{"formula": "bare TiN(100)", "case": "adsorbed product of the step SiMe3(NHSiMe3) → SiMe3* + NHSiMe3*, coverage 0.86 per nm²", "xc": "r2SCAN on r2SCAN+rVV10 geometries", "remark": "the program warned about the relaxation's electronic state; the product may have lower forms", "work function with the adsorbate [eV]": 2.65}
{"formula": "Al(acac)I adsorbed on Al-terminated NiAl(100)", "case": "acac: acetylacetonate", "xc": "r2SCAN+rVV10//rev-vdW-DF2", "remark": "the same calculation in rev-vdW-DF2 missed its lab check", "formation energy (against Al(s), CH4(g), H2O(g), HI(g) and H2(g)) [eV]": -0.29}
{"formula": "amorphous indium gallium oxide with an atomic In:Ga ratio of 1:5", "case": "O atom (bonded to 3 Ga at 1.84 to 1.95 Å), melt-quench model no. 6, without defects", "xc": "r2SCAN", "remark": "such values missed their lab check; a learned potential made the glass", "quadrupole coupling C_Q of ¹⁷O [MHz]": 5.46, "field-gradient asymmetry η": 0.17}
{"formula": "aqueous oxidation of the Si-H bond of an edge SiH-H group on an H-capped ten-atom silicon cage modelling the Si(100) face, by H2O2 with HF", "case": "1 mol dm⁻³ preassociated etchant, 3 further water molecules treated explicitly, oxidation in one elementary step", "xc": "PBE0-D3(BJ)/SMD//B3LYP-D4", "remark": "this method missed its lab check; the change with temperature is unreliable", "log10 of the Eyring rate per bond in s⁻¹ (80 °C, 1 mol/L of preassociated etchant)": -6.8}
{"formula": "missing O atom near the interface of noncrystalline Al2O3 with the β-Ga2O3(-201) surface", "case": "in the amorphous Al2O3, 0.7 Å away from interface 2", "xc": "TASK", "remark": "one site in one model; shallow levels aren't counted; a lower structure may be missing", "stable charge with the Fermi level at the VBM of β-Ga2O3 [e]": 2, "stable charge with the Fermi level at the CBM of β-Ga2O3 [e]": 0.00}
{"formula": "surface reaction CHCHCCHCH_ads → CHCHCCH_ads + CH_ads over Ir(100)", "xc": "harmonic transition-state theory on optB88-vdW//rev-vdW-DF2", "remark": "the same calculation in rev-vdW-DF2 missed its lab check on barriers", "log10 of the forward rate constant in s⁻¹ (200 °C)": -1.7, "log10 of the forward rate constant in s⁻¹ (300 °C)": 0.9, "log10 of the forward rate constant in s⁻¹ (400 °C)": 2.7, "log10 of the backward rate constant in s⁻¹ (300 °C, per site at unit coverages)": -0.4}
{"formula": "polar o-Hf0.5Zr0.5O2 co-doped on the cation sublattice with Sr (6.25%) and W (6.25%)", "case": "stress-free, one Hf14Zr14Sr2W2O64 SQS, monodomain, 1 = long axis, 3 = polarization direction with fluorite as the nonpolar reference", "xc": "r2SCAN+rVV10", "remark": "not checked against measurements", "elastic constant C11 [GPa]": 326, "elastic constant C22 [GPa]": 367, "elastic constant C33 [GPa]": 356, "elastic constant C23 [GPa]": 123, "elastic constant C13 [GPa]": 101, "elastic constant C12 [GPa]": 128}
{"formula": "bare (001) surface of monoclinic HfO2", "case": "surface Hf atom (bonded to 4 O, and to F of the adsorbate; 0.9 Å below the adsorbate-free surface's top heavy atom) beside intact adsorbed BF3, surface coverage 0.95 nm⁻²", "xc": "r2SCAN on r2SCAN+rVV10 geometries", "remark": "the surface is metastable, as it has a lower form; partly dissociated, with a bond stretched by over 18%; at best metastable, as a reacted form is lower; a bond of the surface opens", "Bader charge of Hf (ground state) [e]": 2.57, "Bader charge of Hf (with the core hole, counting its charge) [e]": 2.74}
{"formula": "w-aluminium nitride", "case": "Zn(Al)-Ti(Al) associate, charge +1, spin 1/2, about Cs symmetry, nucleus: Ti with 4 N at 1.89 to 1.93 Å, part of the defect, 4.95 Å from the atom with the most spin", "xc": "DD-PBE0 on HSE06 geometries", "net spin on the atom (in its Voronoi cell) [electrons]": 0.002}
{"formula": "amorphous SiOCN (hydrogen content 11 at.%, cell composition Si40O40N18C10H14)", "case": "reaction Si-N + HBr → Si-Br + H-N of one molecule with one Si-N bond, on average for 3 bonds taken as representative", "xc": "r2SCAN on r2SCAN+rVV10 geometries", "remark": "barely checked against measurements; the glass is a bond-switching model; probably about 0.2 eV too low, to judge by coupled cluster on molecules; many such bonds gave no path; at some sites the attacked bond doesn't fully break", "transition-state energy (relative to the free gas and the empty glass) [eV]": 2.03, "activation barrier (from the molecule's lowest state beside the bond) [eV]": 2.22}
{"formula": "non-crystalline In–Ga–Zn oxide with [In]:[Ga]:[Zn] = 2:3:1", "case": "Ga atom (bonded to 4 O; 2.79 Å from the defect) at an O vacancy holding one H (charge +1; as H on metal; the missing O was bonded to 1 In and 2 Ga; nearest metals Ga at 1.6 Å, In at 2.5 Å, Ga at 2.8 Å, Ga at 2.8 Å and In at 3.2 Å)", "xc": "HSE06 on r2SCAN geometries", "remark": "such values missed their lab check; a learned potential made the glass; includes a lasting rearrangement of the glass; the sign means little, as η is near 1", "quadrupole coupling C_Q of ⁷¹Ga [MHz]": -9.5}
{"formula": "clean Si(111)-(2×2) adatom–rest-atom surface", "case": "surface Si atom (bonded to 3 Si, and to Ga of the adsorbate; 1.1 Å below the adsorbate-free surface's top heavy atom) beside reacted GaMe3 (split into C2H6Ga (on Si) and CH3 (on Si)), surface coverage 0.65 nm⁻²", "xc": "HSE06 ΔSCF on r2SCAN+rVV10 geometries", "remark": "its lab check passed, but had no case like this; the real surface's full reconstruction is left out; other products may be lower", "core-level Si 2p3/2 binding energy (from the vacuum level of the adsorbate-free surface, calibrated to one measured line) [eV]": 103.94, "core-level Si 2p3/2 binding-energy shift (relative to the substrate's own line) [eV]": -0.17}
{"formula": "O vacancy complexed with NH near the o-Hf0.5Zr0.5O2(100)/a-Al2O3 heterointerface", "case": "in the amorphous Al2O3, 0.7 Å away from interface 1", "xc": "HSE06", "remark": "one site in one model", "net spin moment (charge state +2) [μB]": 0.00}
{"formula": "a-La2Hf2O7", "case": "reaction Hf-O + NH3 → Hf-NH2 + H-O of one molecule with one Hf-O bond, at a representative 2.02 Å Hf–O bond, with the attacked Hf coordinated by 6 O, and the leaving O by 2 Hf and 1 La at 104° and 138° to that bond", "xc": "r2SCAN on r2SCAN+rVV10 geometries", "remark": "the same calculation in r2SCAN+rVV10 missed its lab check on reaction energies; a learned potential made the glass; other bonds change too; the search is unsure in glasses with a metal; the attacked bond doesn't fully break", "reaction energy (from the free gas and the empty glass, negative if favourable) [eV]": 2.11}
{"formula": "free-standing (-111) slab of monoclinic (P21/c) Hf0.5Zr0.5O2 with 6 cation layers", "case": "Hf and Zr in alternate planes, with 2 H2O taken up on each face, doped with 2 Gd for Hf and 1 O vacancy per 44 Å² cell, dopants in the second cation layer at the face with the higher vacuum level before doping", "xc": "r2SCAN+rVV10", "remark": "not checked against measurements; sensitive to the arrangement of H; the k-mesh can miss a band edge; 4f levels left out", "ionisation energy (face with the higher vacuum level before doping) [eV]": 6.15, "ionisation energy (face with the lower vacuum level before doping) [eV]": 6.54, "electron affinity (face with the higher vacuum level before doping) [eV]": 1.81, "electron affinity (face with the lower vacuum level before doping) [eV]": 2.20, "calculated band gap (counting any surface states) [eV]": 4.34}
{"formula": "SiC", "sg": "P63mc", "case": "Fe on Si's site at the C core of the basal 30° Shockley partial, 4H polytype, Burgers vector 1/3⟨1-100⟩, line along ⟨11-20⟩, glide plane (0001), core structure: glide set, with its core atoms paired along the line, one defect per 12.3 Å of line", "xc": "r2SCAN", "remark": "this method missed its lab check in Si; an electronic state is unsure", "binding energy to the dislocation (positive if they attract, Fermi level 0.44 eV above the valence band) [eV]": 1.21, "binding energy to the dislocation (positive if they attract, Fermi level 1.85 eV above the valence band) [eV]": 0.93}
{"formula": "La/Ga co-doped BaTiO3 perovskite (2 La replacing Ba and 2 Ga replacing Ti per 8 f.u.)", "case": "Cm (No. 8), single SQS cell at zero stress, a ≤ b ≤ c in the pseudocubic setting", "xc": "r2SCAN+rVV10", "remark": "not checked against measurements", "lattice constant a [Å]": 3.954, "lattice constant b [Å]": 3.971, "lattice constant c [Å]": 3.971, "volume per formula unit [Å³]": 62.36, "mean bond angle at the anions that join octahedra [degrees]": 174.5, "largest deviation of a cell angle from 90° [degrees]": 0.1}
{"formula": "RuAl", "sg": "Pm-3m", "case": "randomly placed In atoms on Ru sites, 11.8 per 100 lattice sites, or 24% of the Ru sites", "xc": "PBEsol", "shortest distance from In to the nearest In [Å]": 2.85, "shortest distance from In to the nearest Ru [Å]": 2.76, "shortest distance from In to the nearest Al [Å]": 2.62, "shortest distance from Ru to the nearest Ru [Å]": 2.92, "shortest distance from Ru to the nearest Al [Å]": 2.40, "shortest distance from Al to the nearest Al [Å]": 2.57}
{"formula": "dehydroxylated α-quartz SiO2(0001) with siloxane bridges", "case": "etch step (*O)2SiF2 + HCl(g) → (*O)SiClF2 + *OH (HCl breaking the Si-O back bond; once the site has reacted with 2 HF), 1.44 nm² slab model", "xc": "r2SCAN+rVV10", "remark": "not checked against measurements", "adsorption energy before reaction (negative if bound) [eV]": -0.24, "reaction energy (from the separated reactants to the product) [eV]": 0.16, "reaction energy (from the separated reactants to the product, at the best site found) [eV]": -0.08}
{"formula": "SiO2 on Si(001)", "case": "O atom (bonded to 2 Si at 1.61 to 1.65 Å with an angle of 153°; 3.5 Å from the defect's centre; 0.4 Å into the amorphous SiO2 from the interface) at a Si dangling bond (backed by three Si) (charge 0; spin moment 1 μB; 0.8 Å into the Si from the interface) in a stack", "xc": "PBEsol ΔSCF on HSE06 geometries", "remark": "atoms' shifts narrowly missed their lab check; one small model of the interface; the mean of any spin-split line", "core-level O 1s binding-energy shift (relative to the same atom without the defect) [eV]": -0.01}
{"formula": "VN", "sg": "P-6m2", "case": "dissolved Zn, rich limits set by the pure elements or spontaneous vacancies, ignoring other compounds", "xc": "r2SCAN", "remark": "not checked against measurements; a structure wasn't relaxed in its final electronic state", "equilibrium activation energy of diffusion as an interstitial, from its most stable site (V-rich) [eV]": 7.43, "equilibrium activation energy of diffusion as an interstitial, from its most stable site (N-rich) [eV]": 10.14}
{"formula": "rhombohedral barium metatitanate", "case": "Mn(Ti)", "xc": "DD-RSH-CAM", "remark": "this method missed its lab check on levels", "zero phonon line (electron capture at charge -1) [eV]": 3.01, "relaxation energy (electron capture at charge -1) [eV]": 1.86, "mean phonon energy (electron capture at charge -1) [meV]": 74, "lower bound on the Huang Rhys factor (electron capture at charge -1)": 25.3, "classical barrier to nonradiative capture (electron capture at charge -1) [eV]": 0.18, "emission peak if radiative (electron capture at charge -1) [eV]": 1.15}
{"formula": "Ga dangling bond back-bonded to three N atoms near the interface of SiO2 on the polar faces of Al0.25Ga0.75N", "case": "0.6 Å into the Al0.25Ga0.75N from interface 1, the metal face, (0001), of Al0.25Ga0.75N against SiO2, total charge 0, reaction: among the atoms of Ga-H + HF, a step that breaks Ga-H and O-H and forms Al-F, Ga-O, Ga-O and H-H", "xc": "r2SCAN+rVV10 + transition-state theory with a kT/h prefactor", "remark": "one path at one site in one model; a more direct path may be much lower; may include a change elsewhere in the stack; more than one step, with one saddle converged; not checked against measurements", "log10 of the zero-point-corrected forward rate per second (at 125 °C)": 4.0, "log10 of the zero-point-corrected forward rate per second (at 400 °C)": 7.9, "log10 of the zero-point-corrected reverse rate per second (at 125 °C)": 9.0, "log10 of the zero-point-corrected reverse rate per second (at 400 °C)": 10.8}
{"formula": "dissociation of adsorbed SiH2I2 into SiH2I* and I* on Si-terminated MoSi2(112) (tetragonal phase) bearing 9.7 CO per nm²", "case": "lateral cell area: 1.24 nm²", "xc": "r2SCAN+rVV10//rev-vdW-DF2", "remark": "the same calculation in rev-vdW-DF2 missed its lab check on clean surfaces' barriers; the surface itself rearranges; the layer rearranges into a lower form than its reference; an adsorbed state may be short-lived; the layer has a lower arrangement that the search missed; the barrier may be too high, as the path starts above the reactants' lowest state; counts from the reactant's rearranged layer; the top may be too high, as its layer is in a higher form than the reactant's; may include a further rebuilding of the surface", "activation barrier from the adsorbed reactant [eV]": 2.27}
{"formula": "LaF3(0001)", "case": "ligand transfer F* + AlCl3 → Cl* + AlFCl2, which hands Cl to a top La atom (originally bonded to 9 F), A = 1.33 nm² per surface cell", "xc": "ωB97M-V//r2SCAN+rVV10", "remark": "r2SCAN+rVV10 missed its lab check on barriers; a higher saddle may lie on the way; a lower path may exist", "activation barrier (from the adsorbed state) [eV]": 0.85, "transition-state energy (relative to the separated reactants) [eV]": -1.46, "reverse barrier (from the adsorbed products) [eV]": 1.45, "overall barrier (largest rise from any state to a later one, desorption included) [eV]": 2.46}
{"formula": "Si0.5Ge0.5(100), with OH on each dimer's Si and H on its Ge, on alternate sides of the row", "case": "O atom (bonded to 2 Si of the surface) of reacted N2O (split into N2 (with no bond to the surface) and O (on Si)), coverage 0.82 per nm²", "xc": "PBEsol ΔSCF on r2SCAN+rVV10 geometries", "remark": "not checked against measurements; one random arrangement of the alloy; other products may be lower", "core-level O 1s binding-energy shift (relative to O bonded to N in gaseous N2O) [eV]": -6.15}
{"formula": "gallium and lutetium co-doped AlN, hexagonal BN-like polymorph with planarity enforced, 8.33% and 8.33% of cation sites respectively", "case": "zero stress, one Al40Ga4Lu4N48 special quasirandom structure (SQS)", "xc": "HSE06 on r2SCAN+rVV10 geometries", "remark": "not checked against measurements", "energy relative to the wurtzite phase [meV per formula unit]": 234.1}
{"formula": "(2×1) phase of H-covered Ge(001)", "case": "reaction SiH2Cl2(g) + H* → SiHCl2* + H2(g) (exchange with a surface group; the two bonds swap partners) at a surface Sn atom next to Ge, lateral cell area of 2.56 nm²", "xc": "r2SCAN+rVV10", "length of the new Si-Sn bond in the product [Å]": 2.57}
{"formula": "amorphous Si3N4 with 4.3 NH2/nm² and 4.3 NH/nm²", "case": "band of the antisymmetric Si-N stretch of N bonded to Hf and three Si (the higher in wavenumber of 2 such; 2 modes per cell) at the reacting site after the step N-H* + HfCl4 → N-HfCl3* + HCl, A_cell = 1.2 nm²", "xc": "r2SCAN+rVV10", "remark": "such values missed their lab check in r2SCAN+rVV10; one small patch, and a learned potential made the glass; the product may have lower forms", "harmonic wavenumber of the band's lowest mode [cm-1]": 857, "harmonic wavenumber of the band's highest mode [cm-1]": 878}
{"formula": "interstitial O near the interface of amorphous SiO2 on amorphous InGaZnO4", "case": "4.7 Å into the amorphous InGaZnO4 from interface 1, bonded to 1 In + 1 O + 1 Zn at charge +2, bonded to 1 Ga + 1 In + 1 Zn at charge -2", "xc": "TASK", "remark": "one site in one model; not converged with the cell's size; the same calculation in HSE06 missed its lab check", "effective correlation energy U (charge -1) [eV]": -0.86}
{"formula": "non-crystalline In–Ga–Zn oxide with [In]:[Ga]:[Zn] = 10:1:1", "case": "O atom (bonded to 3 In and 1 Zn at 2.03 to 2.28 Å), melt-quench model no. 5, without defects", "xc": "r2SCAN", "remark": "such values missed their lab check; a learned potential made the glass", "quadrupole coupling C_Q of ¹⁷O [MHz]": -3.07, "field-gradient asymmetry η": 0.75}
{"formula": "Co", "sg": "Fm-3m", "case": "Ti-Ti pair (Ti on Co's site), 108-site supercell, 2.70 Å apart, on lattice sites 2.48 Å apart, sharing 4 host neighbours, parallel moments", "xc": "r2SCAN", "remark": "this method missed its lab check on indium's pairs in Cu and Ag; r2SCAN overstates cobalt's moment", "binding energy (positive if they attract) [eV]": -0.273}